[PBEsol on r2SCAN geometries] WS2 (tungsten disulphide), PKA on the S sublattice, 2H polytype, bonded to 3 W, 150-atom supercell at 0 K, r2SCAN+rVV10 lattice, recoil along [-1 0.24 0.76 0.03], 38° off a bond direction, passing 0.9 Å from the S atom 3.0 Å ahead, single trajectory at 20.6 eV recoil (remark: not checked against measurements): energy stored in the relaxed damage = 6.61 eV
[DFT-HSE06] near-interfacial C-on-O defect (H added) in Al2O3 (amorphous) on In2O3(001) (bixbyite), 2.5 Å inside the bixbyite In2O3 layer, measured from interface 1 (remark: one site in one model; shallow levels aren't counted; the passivant doesn't stay bonded at the defect; includes a wider rearrangement of the stack; its depth differs with its charge): stable charge with the Fermi level at the VBM of bixbyite In2O3 = 7 e, stable charge with the Fermi level at the CBM of bixbyite In2O3 = 3 e